Simulation summary

- pristine (100) surface of TiN, reaction ZrCp(NMe2)3 → Zr(C5H5)(NMe2)2* + NMe2* (ZrCp(NMe2)3 = (cyclopentadienyl)tris(dimethylamido)zirconium) at a full inhibitor layer of aniline (bound by aniline → C6H6N* + ½ H2; 4.5 per nm²), 1.78 nm² cell, gas at 10 Pa: transition-state theory on r2SCAN+rVV10 (remark: not checked against measurements; from a constrained structure, not a true saddle; its electronic state is in doubt; the final products' energy is unknown; the inhibitors move aside, over an unknown barrier; with estimated vibrations) log10 of the net rate per site in s⁻¹ at 150 °C, ignoring competing reactions -57.8, log10 of the net rate per site in s⁻¹ at 250 °C, ignoring competing reactions -48.1, log10 of the net rate per site in s⁻¹ at 350 °C, ignoring competing reactions -41.5
- hydroxylated (-111) surface of monoclinic HfO2 with terminal and bridging OH coverages of 2.3 and 2.3 nm⁻², respectively, reaction O-H* + HfCl4 → O-HfCl3* + HCl at a full inhibitor layer of (dimethylamino)trimethylsilane (bound by SiMe3(NMe2) + H* → SiC3H9* + C2H7N; 3.1 per nm²), 1.31 nm² cell: HSE06-D3(BJ)//r2SCAN+rVV10 (remark: not checked against measurements; other bonds change too) ΔE_rxn (separated reactants → separated products) 0.31 eV
- bare Ru(0001) slab, reaction [C3H4F3S]* + Ru(EtCp)2 → EtCp* + [C3H4F3S]Ru(EtCp) (Ru(EtCp)2 = bis(ethylcyclopentadienyl)ruthenium) at a full inhibitor layer of CF3C2H4SH (bound by CF3C2H4SH → C3H4SF3* + ½ H2; 5.7 per nm²), 1.57 nm² cell, gas at 10 Pa: transition-state theory on optB88-vdW//r2SCAN+rVV10 (remark: not checked against measurements; an inhibitor lifts off the surface, over an unknown barrier; from a constrained structure, not a true saddle; includes a rearrangement of the surface; its electronic state is in doubt; the top may be a constrained point on the way into the layer; with estimated vibrations) log10 of the rate constant from the adsorbed state in s⁻¹ at 250 °C -55.4
- (2×1)-O/W(110) with 1/2 ML of O at 3-fold sites, reaction MoCl5 → MoCl4* + Cl* at a full inhibitor layer of (dimethylamino)trimethylsilane (bound by SiMe3(NMe2) → SiC3H9* + C2H6N*; 1.2 per nm²), less one molecule per cell,, 1.70 nm² cell: r2SCAN+rVV10 (remark: not checked against measurements; other bonds change too) final-state energy with products adsorbed, relative to reactants at infinite separation -4.16 eV
- bare Cu(100) slab, inhibitor layer of butanethiol (bound by BuSH → C4H9S* + ½ H2), 1.01 nm² cell: r2SCAN+rVV10 (remark: this method missed its lab check on layers' densities and losses) saturation uptake per unit area, until sites run out or further molecules gain over 1.3 eV less than the first 5.9 molecules per nm²
- methylated amorphous SiO2 (a model of SiOCH), with 2.8 Si-CH3 and 1.4 OH per nm², carrying the product of O-H* + Mo(PhEt)2 → O-Mo(PhEt)(PhEt·H)*, reaction Mo(PhEt)(PhEt·H)* + H2 → MoH(PhEt)* + PhEt·H2, 1.45 nm² cell: r2SCAN+rVV10 (remark: not checked against measurements; one patch of a glass that a learned potential made; the precursor's own reaction is doubtful; the slab may have a lower form) final-state energy with products adsorbed, relative to reactants at infinite separation 0.56 eV, ΔE_rxn (separated reactants → separated products) 1.13 eV, product desorption energy 0.57 eV
- clean amorphous Al2O3, reaction Ru(tmm)(CO)3 → Ru(tmm)(CO)2* + CO (Ru(tmm)(CO)3 = tricarbonyl(trimethylenemethane)ruthenium) at a full inhibitor layer of (dimethylamino)trimethylsilane (bound by SiMe3(NMe2) → SiC4H12N* + CH3*; 0.9 per nm²), 1.11 nm² cell: HSE06-D3(BJ)//r2SCAN+rVV10 (remark: not checked against measurements; one patch of a glass that a learned potential made) final-state energy with products adsorbed, relative to reactants at infinite separation 0.42 eV